Calculated properties

PBEsol on HSE06 geometries predicts that Au on Si's site next to Ge on Si's site in diamond cubic Si [Fd-3m] (charge +1, spin 1, about Cs symmetry, nucleus: Si with 3 Si at 2.34 to 2.36 Å and 1 Au at 2.43 Å, 2.43 Å from the atom with the most spin) (remark: the ground state is unsure; the isotropic part lacks core polarization) has an isotropic part of the ²⁹Si hyperfine tensor of -34.3 MHz and a ²⁹Si dipolar hyperfine coupling T (A∥ = a_iso + 2T) of -12.7 MHz.
r2SCAN+rVV10 predicts that a slab model of the orthorhombic Pca21 Hf0.5Zr0.5O2 (100) surface (free-standing, 6 cation layers) (P along c, Hf and Zr in alternate planes, 1×2 periodicity, bare slab, doping 2 Lu_Hf and 1 V_O per 51 Å², dopant sites in the first cation layer at the face with the lower vacuum level before doping) (remark: not checked against measurements; the doped film is only metastable) has a layer-resolved mean bond-vector change on doping, cation layer 1 from the higher-E_vac face of the pristine film of 0.01 Å, a layer-resolved mean bond-vector change on doping, cation layer 2 from the higher-E_vac face of the pristine film of 0.01 Å, a layer-resolved mean bond-vector change on doping, cation layer 3 from the higher-E_vac face of the pristine film of 0.02 Å, a layer-resolved mean bond-vector change on doping, cation layer 4 from the higher-E_vac face of the pristine film of 0.04 Å, a layer-resolved mean bond-vector change on doping, cation layer 5 from the higher-E_vac face of the pristine film of 0.13 Å and a layer-resolved mean bond-vector change on doping, cation layer 6 from the higher-E_vac face of the pristine film of 0.49 Å.
DFT-r2SCAN gives Zn2SnO4 (P4122) with Ce at 3.1×10²¹ cm⁻³ on 12.5% of Zn sites (periodic neutral impurity centers, 4 O in the first coordination shell, pristine r2SCAN lattice vectors, non-SOC calculation) (remark: not checked against measurements) an EF relative to the CB edge (undoped host, equal number of excess electrons, jellium countercharge) of 1.935 eV.
r2SCAN+rVV10 gives the reaction O-H* + O-SiH2Me* → (O)2SiHMe* + H2 (later ligand exchange; following O-H* + SiH3Me → O-SiH2Me* + H2; the grafted Si is bonded to one O of the surface) on amorphous SiO2 with 4.1 OH per nm² (1.45 nm² cell) (remark: one patch of a glass that a learned potential made) a minimum possible magnitude of the imaginary frequency at the saddle point of 963 1/cm.
r2SCAN on r2SCAN+rVV10 geometries gives intact adsorbed SiH(NMe2)3 on bare Co(0001) (coverage 1.19 per nm²) (remark: at best metastable, as a reacted form is lower) a work function Φ of the adsorbate/substrate system of 3.48 eV.
RPBE on rescaled PBEsol geometries predicts that the (12 5 5) surface of W [Im-3m] (unreconstructed, vicinal to (211)) (remark: not checked against measurements) has a specific surface energy of 3.42 J m-2.
finite-field PBEsol gives those unreacted O-H bonds that were held in place (3 per cell) around the step O-HfCl3* + H2O → O-HfCl2(OH)* + HCl (earlier: HfCl4 binds at O-H and loses Cl as HCl) on hydroxyl-covered monoclinic ZrO2(-111) with 4.5 bridged OH groups per nm² (1.3 nm² surface cell) (remark: not checked against measurements; each bond is taken as a local mode) a sum of the infrared intensities of their stretching vibrations before the step, for light polarized along the surface normal of 38 km/mol.
r2SCAN on HSE06 geometries predicts that a Ni-for-Al substitution (NiAl) in wurtzite AlN (charge +1, spin 1, about C3v symmetry, nucleus: N with 4 Al at 1.88 to 1.90 Å, 4.78 Å from the atom with the most spin, mean of 6 alike) (remark: may be spin-contaminated; in a test radical the isotropic part was over 25% off the all-electron value) has an isotropic part of the nitrogen-14 hyperfine tensor of 0.94 MHz and an axial part b of the ¹⁴N hyperfine interaction (A∥ = a_iso + 2b) of 0.45 MHz.
harmonic transition-state theory on rev-vdW-DF2 predicts that the reaction CHCHCHCHC* → CCHCHCHC* + H* on Al/Ru-terminated RuAl(110) (remark: this method missed its lab check on barriers) has a 300 °C reverse rate constant per site at unit coverages, log10(k/s⁻¹) of 7.2.
RPBE on r2SCAN geometries gives a Sb-for-Co substitution (SbCo) in CoSi2 [#225] (remark: not checked against measurements) a Sb impurity formation energy, referenced to bulk Sb and bulk Co of 3.82 eV.
r2SCAN+rVV10//rev-vdW-DF2 predicts that the reaction RhO(hfac)* → Rh(hfac)* + O* on Rh(100) (hfac: hexafluoroacetylacetonate) (remark: the same calculation in rev-vdW-DF2 missed its lab check) has a forward barrier Ea,fwd, referenced to the adsorbed reactant of 0.56 eV.
r2SCAN with HSE06 band edges + a polaron self-interaction correction gives a Cu-for-Zn substitution (CuZn) in Zn7MgSe8 [#216] (ordered alloy, 4b site with 4 Se nearest neighbors at an average distance of 2.47 Å, under the growth conditions most favorable for the defect, Δμ_Cu = -0.37 eV and Δμ_Zn = -1.67 eV relative to the elemental phases) (remark: not checked against measurements) a formation energy (charge 0, Fermi level at VBM) of 0.32 eV.
DFT-r2SCAN predicts that an O vacancy near the interface of SiO2 on polar Al0.25Ga0.75N surfaces (1.4 Å deep in a-SiO2 on N-face Al0.25Ga0.75N (000-1), interface 2, 2 Si neighbours, Fermi level at the Al0.25Ga0.75N valence-band maximum, chemical potential from the O2 molecule) (remark: one site in one model; not checked against measurements) has a formation energy of the defect with charge q = +1 of 4.17 eV and a formation energy of the defect with charge q = 0 of 5.03 eV.
HISS gives a Ga dangling bond (backed by three N) after S addition, near the interface of SiO2 on the polar faces of GaN (interface 1 (SiO2 on Ga-polar GaN(0001)), 0.7 Å into the GaN) (remark: one site in one model; a lower structure may be missing; the passivant also bonds to other atoms; the same calculation in HSE06 missed its lab check) an ε(+1/-1) − E_VBM, GaN of 2.38 eV.
harmonic transition-state theory on RPBE//rev-vdW-DF2 gives dissociation of adsorbed Hf(CH3O) into adsorbed Hf and adsorbed CH3O on Si-terminated HfSi(210) (axes b < c < a) (remark: the saddle has no imaginary mode on a rigid slab) a log10 kf(200 °C) in s⁻¹ of -1.4, a log10 kf(300 °C) in s⁻¹ of 1.1, a log10 kf(400 °C) in s⁻¹ of 2.9 and a 300 °C reverse rate constant per site at unit coverages, log10(k/s⁻¹) of 7.5.
PBE0-D3(BJ)/SMD//B3LYP-D4 gives H3O⁺-mediated In–As bond hydrolysis in In(OH)2(H2O)–AsH2 (InAs cluster model) in aqueous solution (reactants plus 2 explicit H2O, etchant conc. 1 M, hydrolysis route) (remark: this method missed its lab check; the metal has fewer neighbors than in many solids, so may react far more easily than its film; the metal may hold too few waters; ωB97M-V's barriers on metals are below measured ones) an overall free-energy barrier ΔG‡ (25 °C, largest climb from the reactants or any earlier minimum) of 86.5 kJ mol⁻¹ and a log10 of the Eyring rate constant per bond (s⁻¹) at 25 °C and 1 M etchant of -2.4.
DFT-r2SCAN predicts that a defect pair of a Si-for-Ge substitution and a Si-for-Ge substitution (SiGe–SiGe) in alpha-quartz GeO2 [#152] (charge 0, C1 symmetry, local vibrational mode: the 13th highest of 16, in a phonon gap) has a KE(Si)/KE(mode) for one of the defect's two Si atoms of 0.05 and a weight in the mode's kinetic energy distribution (KED) of a single O at 1.63 Å from the defect Si, 4th highest of 4 such atoms of 0.03.
rev-vdW-DF2//r2SCAN+rVV10 gives the reaction Sn* + 4 F* + pyridine(g) → Sn vacancy + SnF4(py)(g) (py = pyridine) at a top Sn atom (originally bonded to 5 O and 1 F) on fluorinated (110)-oriented rutile SnO2 with a surface fluorine concentration of 9.3 atoms nm⁻² (1.29 nm² supercell) (remark: not checked against measurements; sensitive to the slab's thickness) an overall reaction energy, normalized per atom removed of 3.41 eV.
transition-state theory on r2SCAN+rVV10 predicts that the reaction Ti-O + H2S → Ti-SH + H-O of one molecule with one Ti-O bond in amorphous phase of TiO2 (at one Ti–O–Ti bridge of 143° chosen for a low-energy transition state and product, scissile bond 2.08 Å, 5 O around the attacked Ti, 2 Ti around the leaving O) (remark: not checked against measurements; a learned potential made the glass; other bonds change too; the search is unsure in glasses with a metal; the attacked bond doesn't fully break; includes a lasting rearrangement of the glass; no tunnelling or back reaction) has a lg r at 400 °C (reaction frequency r per bond in s⁻¹, gas uptake equilibrated at 1 bar) of -1.2 and a lg r at 900 °C (reaction frequency r per bond in s⁻¹, gas uptake equilibrated at 1 bar) of 1.4.
DFT-r2SCAN gives Os on C's site in MoC [P-6m2] a q_Bader(Os) of -0.61 e, a magnetic moment on the Os atom of 0 Bohr magnetons, an Ω_rel of 16.0 Å3, a closest Os-C contact of 2.20 Å and a closest Os-Mo contact of 2.32 Å.
rev-vdW-DF2 predicts that BH2* on Ru(10-15) bearing 2.4 pre-adsorbed N,N′-dimethylacetamidinate (Me-amd) ligands per nm² (1.69 nm² cell, Me-amd: N,N'-dimethylacetamidinate) (remark: this method missed its lab check on clean surfaces) has an E_f (vs. BH3(g), H2(g)) of -2.42 eV.
DD-RSH-CAM gives interstitial Ar in zinc-blende CdTe [F-43m] (remark: a lower state may be missing; this method missed its lab check) an only stable charge state q of 0.00 e.
DFT-r2SCAN predicts that an O atom (bonded to 1 Ga and 3 Zn; 2.65 Å from the defect) at interstitial H (charge -1; as H on metal; nearest metals In at 1.8 Å, Zn at 2.0 Å, Ga at 2.7 Å, In at 2.8 Å and Zn at 2.9 Å) in amorphous phase of In-Ga-Zn-O with 3:1:2 cation stoichiometry (remark: such values missed their lab check; a learned potential made the glass; usually not the lowest form at this charge; includes a lasting rearrangement of the glass) has a nuclear quadrupole coupling constant C_Q of ¹⁷O of 3.99 MHz and an asymmetry parameter of the nuclear quadrupole interaction of 0.65.
PBEsol on r2SCAN geometries predicts that solute Cd atoms in Zr [#194] (remark: the same calculation in r2SCAN missed its lab check on differences between solutes) has a Q_vac (equilibrium, from the most stable site) of 2.90 eV.
DFT-HSE06 predicts that a Sb-for-Zn substitution (SbZn) in Zn4SeS3 [#215] (atomically ordered alloy) has an emission linewidth at 300 K for hole capture by the 0 charge state of 0.41 eV.
PBE0-D3(BJ) on r2SCAN+rVV10 geometries gives the reaction Ta-O + H2S → Ta-SH + H-O of one molecule with one Ta-O bond in amorphous phase of Ta2O5 (for one 1.84 Å Ta–O bond chosen for its low-energy transition state, attacked Ta coordinated by 6 O, leaving O by 2 Ta, Ta–O–Ta angle 141°) (remark: not checked against measurements; a learned potential made the glass; other bonds change too; the search is unsure in glasses with a metal) a relative energy ΔE of the reactant complex (free gas + empty glass = 0) of -0.03 eV.
rev-vdW-DF2 predicts that the band of the bend of OH bonded to two Hf (the highest in wavenumber of 3 such; one mode per cell) at the reacting site after the step O-H* + HfBr4 → O-HfBr3* + HBr on hydroxylated monoclinic HfO2(-111), with 2.3 terminal OH and 2.3 bridging OH per nm² (1.3 nm² cell) (remark: not checked against measurements; the product may have lower forms) has an infrared intensity per cell for polarization perpendicular to the surface of 0.5 km/mol.
r2SCAN+rVV10 on r2SCAN geometries gives an extra Ca atom in amorphous phosphosilicate with eight Si per P (q = 0, ensemble mean over amorphous models, lowest-energy site in each) (remark: not checked against measurements; the glass is a bond-switching model) an incorporation energy with respect to bulk Ca of -3.12 eV and an E_sol vs. isolated Ca atom of -5.36 eV.
DFT-r2SCAN gives argon segregated at the Mo(001)∥TiN(001) coincidence interface (area per solute 0.79 nm², supercell with 8:9 surface cells, rotation angle 45°, in-plane strains in TiN of -0.7% and -0.7%) (remark: this method missed its lab check; an idealized interface, with no sites tried inside the TiN; a lower, rearranged form isn't counted) a solute-induced change in the work of separation per solute atom in the Rice-Wang model, solute on the Mo side after fracture (negative = embrittling) of -4.79 eV and a ΔW_sep per unit area, solute staying with the Mo slab on separation of -0.97 J m-2.
DFT-r2SCAN gives a Ga atom (bonded to 4 O; to 5 O without the defect; 3.31 Å from the defect) at an O vacancy with one H 2.3 Å away (charge -1; as H on metal; the missing O was bonded to 1 In and 3 Ga; the metals nearest to the vacant site are Ga at 1.6 Å, Ga at 1.7 Å, Ga at 2.3 Å, In at 2.7 Å and Ga at 3.3 Å) in indium gallium oxide (amorphous, 1 In per 2 Ga) (remark: not checked against measurements; a learned potential made the glass; metals trap two of the electrons, and in HSE06 such forms are almost never as stable as charge +1; without the cell's charged background, about 0.2 eV higher per unit of positive charge; with the core hole its sign may differ) an initial-state Ga 1s core-level binding energy shift relative to the Ga average in the defect-free film of 0.10 eV and an initial-state Ga 1s core-level binding energy shift relative to the same atom in the defect-free structure of 0.03 eV.
rev-vdW-DF2 gives Ti(OiPr)4 adsorbed on bare Ti(0001) (coverage 0.64 per nm², intact) (remark: partly dissociated, with a bond stretched by over 18%; at best metastable, as a reacted form is lower in r2SCAN+rVV10) a minimum Ti_ads–Ti_surf bond length of 2.40 Å.
LC-ωPBE-D3(BJ)/SMD//B3LYP-D4 gives the breaking of the Ge-O bond by HF(aq) in germanium silicate modeled as the cluster GeF3-OSi(OH)3 (3 additional explicit water molecules, 1 M etchant, associative mechanism) (remark: this method missed its lab check) a G_rel of the reactant complex (RC) at 25 °C, with the infinitely separated reactants set to zero of 20.9 kJ mol⁻¹, a G(first intermediate, adduct) − G(separated reactants) at 25 °C of -6.4 kJ mol⁻¹, a G(TS2) − G(separated reactants) for the Ge–F bond-forming and H-transfer step at 25 °C of -0.5 kJ mol⁻¹, a relative Gibbs energy of the adduct INT2 (25 °C, separated reactants as zero) of -39.4 kJ mol⁻¹, a Gibbs energy ΔG at 25 °C of the third intermediate (an adduct) referenced to infinitely separated reactants of -48.9 kJ mol⁻¹ and a Gibbs energy ΔG of the fourth TS (germanium–oxygen bond cleavage and hydrogen transfer) relative to the separate reactants at 25 °C of -6.9 kJ mol⁻¹.